the gas-phase protolysis Nb(CH3O)2Cl3 + CH3OH → Nb(CH3O)3Cl2 + HCl was studied in transition-state theory with Eckart tunneling on PW6B95-D3(BJ)//ωB97X-D3(BJ) (remark: the same calculation in ωB97M-V missed its lab check on rates), where its decadic logarithm of the reaction rate constant in cm³ per molecule per second at 100 °C in the high-pressure limit equals -15.3, its decadic logarithm of the reaction rate constant in cm³ per molecule per second at 200 °C in the high-pressure limit equals -15.1, its decadic logarithm of the reaction rate constant in cm³ per molecule per second at 300 °C in the high-pressure limit equals -15.0 and its decadic logarithm of the reaction rate constant in cm³ per molecule per second at 400 °C in the high-pressure limit equals -14.9.

The reaction O-H* + SiH4 → O-SiH3* + H2 (first ligand exchange) on hydroxylated monoclinic HfO₂(1̄11), with 2.3 terminal OH and 2.3 bridging OH per nm² (1.31 nm² cell) was studied in r2SCAN+rVV10 (remark: the saddle may be that of another motion), where its ZPE contribution to Ea (from the adsorbed state) equals -0.02 eV and its zero-point vibrational energy (ZPVE) correction to the transition state energy with respect to the isolated reactants equals 0.10 eV.

Within LDA, a CuInP2S6-type monolayer of CuBiP2S6 at the transition state of uniform reversal with its dipole opposite to the polar form's (the polar form is taken with its dipole pointing up, in an applied vertical field D/ε0, positive upward, atoms held fixed) (remark: not checked against measurements) is found to have an energy relative to its polar form at -2 V/nm of 151.05 meV per 10-atom cell, an energy relative to its polar form at -1 V/nm of 156.94 meV per 10-atom cell, an energy relative to its polar form at -0.4 V/nm of 160.54 meV per 10-atom cell, an energy relative to its polar form at 0 V/nm of 162.98 meV per 10-atom cell, an energy relative to its polar form at 0.4 V/nm of 165.43 meV per 10-atom cell and an energy relative to its polar form at 1 V/nm of 169.16 meV per 10-atom cell.

The band of the antisymmetric C-H stretch of CH3 bonded to N (the 3rd highest in wavenumber of 3 such; 6 modes per cell) at the reacting site after the step Si-H* + Hf(NMe2)4 → Si-Hf(NMe2)3* + HNMe2 on 4H-SiC(0001), with one H on each top Si atom (1.0 nm² cell) was studied in rev-vdW-DF2 (remark: not checked against measurements; the product may have lower forms), where its infrared intensity per cell for polarization perpendicular to the surface equals 120 km/mol.

The nearest metal to an H on metal at an O vacancy holding one H (charge +1) in amorphous mixed oxide of indium, gallium and zinc in the atomic proportions 1:3:2 was studied in LAK ΔSCF on r2SCAN geometries (remark: not checked against measurements; a learned potential made the glass; some sites include a lasting rearrangement of the glass), where its 1σ width of the Ga 2p core-level shift (CLS) distribution for the 18 sites where that species is Ga equals 0.26 eV.

Within rev-vdW-DF2, the band of the skeletal bend at C bonded to three C and Ru (mixed with the skeletal bend at Ru bonded to five C and two Si; the lower in wavenumber of 2 such; one mode per cell) at the reacting site after the step Si-H* + Ru(EtCp)(dmpd) → Si-Ru(EtCp)* + Hdmpd (dmpd = 2,4-dimethylpentadienyl) on hydrogen-terminated silicon (100)-(2×1) with one hydrogen atom at each end of every dimer (1.2 nm² cell) (remark: the product may have lower forms) is found to have a harm. freq. of 428 cm-1.

interstitial H near the a-Al₂O₃/a-Si₃N₄ interface (4.6 Å into the amorphous Al2O3 from interface 1, bonded to 1 O at charge +1, bonded to 1 Al at charge -1, Fermi level at the VBM of amorphous Si3N4, against H2 molecules) was studied in HSE06 (remark: one site in one model; not checked against measurements), where its defect formation energy in charge state -1 equals 1.56 eV.

SiH3SiH2 adsorbed on Si-terminated IrSi(011) (axes b < a < c) precovered with 4.4 PF3 per nm² (1.57 nm² cell) was studied in rev-vdW-DF2 (remark: the surface itself rearranges; a bond is so stretched that an adsorbate may be little more than its pieces), where its Bader net charge Q_ads equals 0.88 e, its ΔΦ (after minus before adsorption) equals -0.23 eV and its highest harmonic vibrational frequency of the adsorbate equals 2309 cm-1.

Within PBEsol on r2SCAN+rVV10 geometries, a polar Pca2_1 Hf₀.₅Zr₀.₅O₂(001) slab between the Ti faces of two TiN(111) electrodes shorted together (8 cation planes thick, ordered alloy, rock-salt TiN strained to fit the film, abrupt single-domain model, polarization counted from cubic fluorite, with Sc in place of all the outermost cations and 1/2 O removed for each outermost cation at its top interface) (remark: not checked against measurements; a band edge may be pinned at the Fermi level; electrons in the film probably pin an interface's barrier; such voltages were far off in lab checks, mostly with the wrong sign) is found to have an internal bias voltage at zero displacement field (top minus bottom electron barrier height) of 0.70 V.

a bilayer of ZrSSe (S-Zr-Se from the bottom) on GaSe sliding from AbbA BaC to AbbA CbA stacking (sites lettered from the bottom, anions in capitals, strained to a common lattice) was studied in rev-vdW-DF2 (remark: not checked against measurements; sensitive to the choice of valence shells), where its interlayer binding energy (in AbbA CbA stacking) equals 17.61 meV/Å², its sliding energy barrier out of the AbbA CbA stacking equals 23.49 meV per unit cell, its sliding barrier per area (out of AbbA CbA stacking) equals 1.931 meV/Å², its sliding barrier out of AbbA BaC stacking equals 6.69 meV per unit cell and its peak interlayer shear stress (out of AbbA CbA stacking) equals 385 MPa.

Within LAK on r2SCAN geometries, a Ga atom (bonded to 5 O; 3.97 Å from the defect) at interstitial H (charge -1; as H on metal; nearest metals Zn at 1.7 Å, Zn at 1.8 Å, In at 3.0 Å, Ga at 3.0 Å and In at 3.2 Å) in amorphous In-Ga-Zn oxide (In:Ga:Zn = 2:1:2) (remark: such values missed their lab check; a learned potential made the glass; usually not the lowest form at this charge; the sign means little, as η is near 1) is found to have a ⁷¹Ga quadrupolar coupling constant C_Q of 16.6 MHz.

An O atom (bonded to 3 Al at 1.74 to 1.99 Å; 2.0 Å from the defect's centre; 4.1 Å into the amorphous Al2O3 from the interface) at an O vacancy (charge +2; 2.6 Å into the amorphous Al2O3 from the interface) in a stack of amorphous Al2O3 on β-Ga2O3(-201) was studied in HSE06 ΔSCF (remark: atoms' shifts narrowly missed their lab check; one small model of the interface; the glass has partly ordered; includes a wider rearrangement of the stack), where its O 1s core-level shift relative to the same atom in the defect-free structure equals 1.52 eV.